Computed values

Within rev-vdW-DF2, CH3NH2(a) → CH3(a) + NH2(a), CoAl(110), Al/Co termination is found to have a transition-state C–N bond length for the bond being broken of 1.90 angstrom, a ν_imag of the transition state (magnitude, slab frozen) of 607 cm⁻¹, a Bader charge on the adsorbate in the transition state (net) of -0.14 e and a ZPE difference between transition state and initial state of -0.13 eV.
The reaction Si-O + HCl → Si-Cl + H-O of one molecule with one Si-O bond in a-SiO2 (1 OH per 6 Si, Si36O75H6 supercell) (for cleavage of one 1.61 Å bond selected for a low transition-state energy, where the attacked Si has 4 O neighbors and the departing O has 2 Si neighbors, with an Si–O–Si angle of 140°) was studied in r²SCAN+rVV10 (remark: the glass is a bond-switching model; the highest of 2 saddles; rough, as the saddle's unstable mode wasn't resolved; a higher saddle may lie on the way), where its ZPE of the transition state minus that of the free gas and the empty glass equals 0.12 eV.